Q: What does PBEsol on HSE06 geometries give for Al on a lattice site complexed with Ga on a lattice site (Al<sub>Si</sub>–Ga<sub>Si</sub>) in diamond cubic elemental silicon (charge -1, spin 1/2, about C3v symmetry, nucleus: Si with 4 Si at 2.35 to 2.36 Å, 6.09 Å from the atom with the most spin, mean of 3 alike) (remark: the isotropic part lacks core polarization)?
A: The ²⁹Si isotropic hyperfine coupling constant is -12.8 MHz and the ²⁹Si anisotropic HFCC A<sub>aniso</sub> (A∥ = A<sub>iso</sub> + 2A_aniso) is -3.53 MHz.